| formula | symmetry | system | functional | result |
|---|---|---|---|---|
| Y₄N₂Te₂Se (001) surface | No. 12 | terminated by Te over Y | r²SCAN | outer atoms move out from slab middle (Te) -0.17 Å |
| CaWO4 | I41/a | (112) surface, ending in O over O | r²SCAN | outer atoms move out from slab middle (O) -0.04 Å |
| La-Ni-Bi compound LaNiBi | No. 216 | (110) surface, terminated by LaNiBi over LaNiBi | r²SCAN | outer atoms move out from slab middle (La) -0.02 Å; outer atoms move out from slab middle (Ni) -0.35 Å; outer atoms move out from slab middle (Bi) 0.12 Å |
| palladium zinc selenide (Pd₅ZnSe) | No. 123 | (001) surface, terminated by half a plane of Se over 2 Pd | r²SCAN | outer atoms move out from slab middle (Se) -0.23 Å |